How well do first-principles methods describe 1T-TiS2 (P-3m1)?

Density. Calculations give 3.3 g/cm³ with rev-vdW-DF2, 3.22 g/cm³ with r²SCAN+rVV10, 3.34 g/cm³ with vdW-DF3-opt2, 3.18 g/cm³ with r²SCAN+D4, 3.38 g/cm³ with vdW-DF-cx, 3.261 g/cm³ with r²SCAN+D3(BJ) and 3.29 g/cm³ with optB86b-vdW. In the lab it is 3.28 g/cm³, 3.22 g/cm³ (293 K), 3.27 g/cm³ (C6) and 3.24 g/cm³.